Crystal  Symmetry  Functional  Remark  Electron effective mass [m₀]
LaNaOS  P4/nmm  PBEsol  -  0.47
KO6ScZr2  Imm2  AM05  -  1.53
BiCd3ClI2  Pm  r2SCAN  -  0.10
AlAuSe2  P2/c  PBEsol  -  0.20
BrCsHORb  Cm  r2SCAN  -  0.41
AgBO2  C2/c  rev-vdW-DF2  -  0.70
Mg2O4SnZn  Pmm2  SG4  -  0.34
I6NaRbTe  P312  LDA  -  0.71
BaO6S2Sr  R-3  LDA  -  1.54
Au2PRbS4  I222  r2SCAN-L  doubtful  0.38
Al4As2GaN3  C2  PBEsol  -  0.30
Al2Ga2In3N7  I-4m2  PBEsol  -  0.12
pentalithium gallate (Li5GaO4)  P2/m  PBEsol  -  0.53
AsGa5InP5  P3m1  PBEsol  -  0.13
La2CF2  P-3m1  PBEsol+SOC  -  0.66
K2Tl2Se3S  Fmm2  LDA  -  0.33